## Ni3Sn4 in C2/m
PBEsol + SOC results
λep: 0.25
Σλ_ν/λ for the three lowest phonon branches (ν = 1–3): 21 %
superconducting transition temperature: 0.00 K
anisotropic Tc: 0.00 K
electronic heat capacity coefficient renormalised by electron-phonon coupling: 7.9 mJ/(K² mol of formula units)
spin-summed density of states at the Fermi energy: 0.38 per eV per atom

## Heusler LiNi2Ge in Fm-3m
r2SCAN meta-GGA results
λep: 0.36
Σλ_ν/λ for the three lowest phonon branches (ν = 1–3): 60 %
superconducting transition temperature: 0.00 K
anisotropic Tc: 0.19 K
electronic heat capacity coefficient renormalised by electron-phonon coupling: 7.5 mJ/(K² mol of formula units)
spin-summed density of states at the Fermi energy: 0.59 per eV per atom

## L12 NbRu3
r2SCAN meta-GGA results
λep: 0.81
Σλ_ν/λ for the three lowest phonon branches (ν = 1–3): 34 %
superconducting transition temperature: 7.6 K
anisotropic Tc: 8.2 K
McMillan Tc: 7.8 K
Allen–Dynes Tc: 8.1 K
experiment: superconducting temperature 16 K (cubic, synthesised at 10 GPa, 1350 C)

## YbMgGa4 in P-6m2
r2SCAN meta-GGA results
λep: 0.17
Σλ_ν/λ for the three lowest phonon branches (ν = 1–3): 28 %
superconducting transition temperature: 0.00 K
anisotropic Tc: 0.00 K
electronic heat capacity coefficient renormalised by electron-phonon coupling: 4.0 mJ/(K² mol of formula units)
spin-summed density of states at the Fermi energy: 0.24 per eV per atom

## NiSb3 in Im-3
PBEsol + SOC results
λep: 0.44
Σλ_ν/λ for the three lowest phonon branches (ν = 1–3): 13 %
superconducting transition temperature: 0.42 K
anisotropic Tc: 0.48 K
McMillan Tc: 0.49 K
Allen–Dynes Tc: 0.50 K

## Co2B in Fddd
DFT (PBEsol) results
λep (minority spin): 0.47
transport EPC parameter in the minority spin channel: 0.47

## B2 YAg
r2SCAN meta-GGA results
λep: 0.35
Σλ_ν/λ for the three lowest phonon branches (ν = 1–3): 61 %
superconducting transition temperature: 0.00 K
anisotropic Tc: 0.00 K
electronic heat capacity coefficient renormalised by electron-phonon coupling: 3.5 mJ/(K² mol of formula units)
spin-summed density of states at the Fermi energy: 0.56 per eV per atom
experiment: superconducting temperature 0.33 K (B2 (CsCl type))

## W2C in P-31m
PBEsol + SOC results
λep: 0.93
Σλ_ν/λ for the three lowest phonon branches (ν = 1–3): 26 %
superconducting transition temperature: 9.8 K
anisotropic Tc: 10 K
McMillan Tc: 10 K
Allen–Dynes Tc: 11 K
experiment: W2C (cubic): superconducting temperature 5.2 K

## W7Mo in Im-3m
r2SCAN meta-GGA results
λep: 0.28
Σλ_ν/λ for the three lowest phonon branches (ν = 1–3): 11 %
superconducting transition temperature: 0.00 K
anisotropic Tc: 0.00 K
electronic heat capacity coefficient renormalised by electron-phonon coupling: 9.4 mJ/(K² mol of formula units)
spin-summed density of states at the Fermi energy: 0.39 per eV per atom

## La3Ni2B2N3 in I4/mmm
r2SCAN meta-GGA results
λep: 0.47
Σλ_ν/λ for the three lowest phonon branches (ν = 1–3): 11 %
superconducting transition temperature: 1.4 K
anisotropic Tc: 1.8 K
McMillan Tc: 1.6 K
Allen–Dynes Tc: 1.7 K
experiment: superconducting temperature 14 K

## Mg4RhPtSi2 in P-6m2
r2SCAN meta-GGA results
λep: 0.17
Σλ_ν/λ for the three lowest phonon branches (ν = 1–3): 24 %
superconducting transition temperature: 0.00 K
anisotropic Tc: 0.00 K
electronic heat capacity coefficient renormalised by electron-phonon coupling: 3.6 mJ/(K² mol of formula units)
spin-summed density of states at the Fermi energy: 0.16 per eV per atom

## SrMg6Zn6 in Immm
r2SCAN meta-GGA results
λep: 0.33
Σλ_ν/λ for the three lowest phonon branches (ν = 1–3): 14 %
superconducting transition temperature: 0.00 K
anisotropic Tc: 0.00 K
electronic heat capacity coefficient renormalised by electron-phonon coupling: 14 mJ/(K² mol of formula units)
spin-summed density of states at the Fermi energy: 0.33 per eV per atom

## Y3PdAl3Si2 in P-62m
r2SCAN meta-GGA results
λep: 0.46
Σλ_ν/λ for the three lowest phonon branches (ν = 1–3): 17 %
superconducting transition temperature: 0.94 K
anisotropic Tc: 1.4 K
McMillan Tc: 1.1 K
Allen–Dynes Tc: 1.1 K

## HfGeS in P4/nmm
PBEsol + SOC results
λep: 0.17
Σλ_ν/λ for the three lowest phonon branches (ν = 1–3): 23 %
superconducting transition temperature: 0.00 K
anisotropic Tc: 0.00 K
electronic heat capacity coefficient renormalised by electron-phonon coupling: 1.4 mJ/(K² mol of formula units)
spin-summed density of states at the Fermi energy: 0.17 per eV per atom

## InNbS2 in P-6m2
r2SCAN meta-GGA results
λep: 0.70
Σλ_ν/λ for the three lowest phonon branches (ν = 1–3): 57 %
superconducting transition temperature: 2.4 K
anisotropic Tc: 3.0 K
McMillan Tc: 3.1 K
Allen–Dynes Tc: 3.2 K

## HfNb15 in Pm-3m
PBEsol + SOC results
λep: 1.47
Σλ_ν/λ for the three lowest phonon branches (ν = 1–3): 21 %
superconducting transition temperature: 16 K
anisotropic Tc: 16 K
McMillan Tc: 14 K
Allen–Dynes Tc: 16 K